Calculated properties

Q: What does hybrid DFT (HSE06) give for OsSbAs (Pmn21)?
A: The computed Eg is 1.1 eV.

Q: What does r²SCAN+rVV10 give for PbThF6 (I41/amd)?
A: The volume per atom is 17 Å³/atom.

Q: What does r²SCAN+U give for CoPdF6 (R-3)?
A: The volume per atom is 12 Å³/atom.

Q: What does DFT (r2SCAN) give for LaRhBi (F-43m)?
A: The E_form is -0.8 eV atom⁻¹.

Q: What does r²SCAN+U give for FeGeO3(OH) (Pmn21)?
A: The computed Eg is 2.0 eV.

Task: estimate the r²SCAN+U result for Sr4Fe3HfO12 (R-3).
Answer: E_form -2.6 eV atom⁻¹

Task: estimate the r²SCAN+U result for MnAs2O4 (P21).
Answer: E_AFM − EFM at the same geometry -51.8 meV per magnetic atom, change in the magnetic energy difference (antiparallel minus parallel) per 1% volume increase 1.51 meV per magnetic atom and FM/AFM ratio of local magnetic moment magnitudes 1.01

Q: What does DFT (r2SCAN) give for Y2Cu2O5 (Pna21)?
A: The maximal altermagnetic spin-splitting energy is 0.03 eV, the mean altermagnetic spin-splitting energy ⟨ΔE⟩ is 0.003 eV and the E(lowest non-altermagnetic order) − E(lowest altermagnetic order) is 0.4 meV per magnetic atom.

Task: estimate the r²SCAN+U result for cubic LaCrO3.
Answer: total magnetic moment per atom 0.0 Bohr magnetons per atom

Q: What does DFT (r2SCAN) give for TiFeCo2Al2 (I4/mmm)?
A: The total magnetic moment per atom is 0.0 Bohr magnetons per atom.

Task: estimate the DFT (r2SCAN) result for GdTiSbO6 (P312).
Answer: crystal density 6.10 g/cc, energy relative to the most stable decomposition products 15 meV/atom and cohesive energy Ec 5.95 eV atom⁻¹

Task: estimate the DFT (PBE) result for double perovskite Ba2CaIrO6.
Answer: crystal density 6.69 g/cc, energy relative to the most stable decomposition products -88 meV/atom and cohesive energy Ec 5.33 eV atom⁻¹

Task: estimate the DFT (r2SCAN) result for HfBe2C2 (P-3m1).
Answer: bulk elastic modulus 224 GPa

Q: What does LAK give for Sr2MgP2 (Ibam)?
A: The energy relative to the most stable decomposition products is 18 meV/atom.

Q: What does DFT (r2SCAN) give for AgNi2F6 (P21/c)?
A: The E_form is -1.9 eV atom⁻¹.

Task: estimate the r²SCAN+rVV10 result for BaLaCuS3 (Cmcm).
Answer: bulk elastic modulus 54 GPa

Q: What does DFT (r2SCAN) give for CsUSbO6 (Imma)?
A: The crystal density is 6.26 g/cc, the energy relative to the most stable decomposition products is -43 meV/atom and the cohesive energy Ec is 5.35 eV atom⁻¹.

Task: estimate the DFT (PBE) result for CaNiSi (Pnma).
Answer: E_form -0.5 eV atom⁻¹

Task: estimate the HSEsol result for CsNaGa2Te4 (I422).
Answer: volume per atom 33 Å³/atom

Task: estimate the PBEsol+DMFT at 600 K result for Mn(OH)3 (Cc) (double counting: following, kelvin: 600).
Answer: proportion of states on the magnetic ions at the poorer edge of the DMFT band gap, defined as 0 if the gap is absent or set by a broad band 66 %

Task: estimate the DFT (PBE) result for SmIr4B4 (P42/n) (remark: 4f moments left out).
Answer: total magnetic moment per atom 0.0 Bohr magnetons per atom

Q: What does DFT (PBE) give for half-Heusler HfIrSb?
A: The crystal density is 12.84 g/cc and the cohesive energy Ec is 6.37 eV atom⁻¹.

Task: estimate the hybrid DFT (HSE06) result for Ag2HgSiTe4 (Pmn21).
Answer: computed Eg 0.8 eV

Q: What does r²SCAN+U give for Sr3Fe2O5Cl2 (I4/mmm)?
A: The crystal density is 4.67 g/cc and the energy relative to the most stable decomposition products is -18 meV/atom.

Task: estimate the DFT (r2SCAN) result for RbCr(SO4)2 (C2/m).
Answer: volume per atom 15 Å³/atom

Q: What does hybrid DFT (HSE06) give for KAg2PO4 (I-42m)?
A: The computed Eg (direct) is 3.58 eV.

Q: What does r²SCAN+rVV10 give for Pd3I2O12 (C2)?
A: The largest atomic magnetic moment is 1.24 Bohr magnetons, the saturation magnetic polarisation Js is 0.00 T and the energy advantage of parallel spin alignment over the best alternative arrangement is -31 meV per magnetic atom.

Q: What does r²SCAN+U give for Co3O(SeO4)(OH)4 (P1)?
A: The largest atomic magnetic moment is 2.56 Bohr magnetons, the saturation magnetic polarisation Js is 0.00 T and the energy advantage of parallel spin alignment over the best alternative arrangement is -2 meV per magnetic atom.

Task: estimate the DFT (r2SCAN) result for LaNi4Pt (Cmmm).
Answer: crystal density 10.58 g/cc, energy relative to the most stable decomposition products -22 meV/atom, cohesive energy Ec 5.15 eV atom⁻¹ and N(EF) 0.68 per eV per atom

Q: What does DFT (r2SCAN) give for La2Au2Sn (P4/mbm)?
A: The G is 24.9 GPa and the Young's modulus E is 67 GPa.

Q: What does DFT (r2SCAN) give for VFe2Rh (F-43m)?
A: The E_form is -0.1 eV atom⁻¹.

Task: estimate the DFT (r2SCAN) result for YFe6Sn4Ge2 (P6/mmm).
Answer: E_form -0.1 eV atom⁻¹